Simulation summary

We ran r2SCAN+U on CoMgMn3O8 (R-3m) and found that its E_hull is 48 meV atom⁻¹ and its density is 4.38 g/cc.
We ran HSE on KLaO6Ti2 (C2/c) and found that its calculated Eg^dir is 5.89 eV and its calculated SOC-corrected band gap is 5.80 eV.
We ran r²SCAN on IrO6YZr (P-31c) and found that its effective hole mass parallel to the ab plane is 6.7 m₀ and its c-axis hole effective mass is 5.5 m₀.
We ran r²SCAN on Mn4NiPt5 (Pmmm) and found that its Mn 3d electron count per atom (filled states) is 5.5, its occupied Mn 3d band center relative to the Fermi level is -3.29 eV, its Ni 3d electron count per atom (filled states) is 8.7, its occupied Ni 3d band center relative to the Fermi level is -1.89 eV, its Pt 5d electron count per atom (filled states) is 9.1 and its occupied Pt 5d band center relative to the Fermi level is -3.63 eV.
We ran r²SCAN on Ir2Zr3 (P-3m1) and found that its minimum Zr–Ir interatomic distance is 2.77 Å.
We ran r²SCAN on CuSc5Se8 (F-43m) and found that its electron DOS mass mde is 0.88 m₀, its Nc at room temperature is 2.1e+19 cm^-3, its energy of the next conduction band above the lowest one is 0.04 eV, its mh* is 1.7 m₀, its effective hole mass for density of states calculations is 4.2 m₀ and its Nv at room temperature is 2.2e+20 cm^-3.
When PdSnSr2 (Amm2) is calculated with r²SCAN, the worst-axis ρ0λ is 65.6 ×10⁻¹⁶ Ω m².
When Cu2GeS3 (copper germanium sulphide) (Cmc2_1) is calculated with r²SCAN, the elastic stiffness constant C44 is 27.9 GPa, the elastic stiffness constant C55 is 32.0 GPa and the elastic stiffness constant C66 is 35.7 GPa.